DFT results

Al3Ru4W [No. 139], -0.75% uniaxial strain along [100]
functional: r²SCAN
atomic volume: 13.6 Å³/atom

HgTi [No. 51]
functional: optB86b-vdW
density of states within about 0.2 eV of the Fermi energy: 0.911 states/eV per atom
Fermi velocity averaged over the Fermi surface: 2.767 10⁵ m/s
spin polarisation in the vicinity of the Fermi level: -15.60 %
largest local magnetic moment (spin contribution): 0.884 μ_B

BaAuO2 [P63/mmc]
functional: MACE-MPA-0 (machine-learned potential)
ΔHf: -1.52 eV/atom

Ta2Si3C4Ge [I-4m2]
functional: HSE06
density of states within about 0.2 eV of the Fermi energy: 0.402 states/eV per atom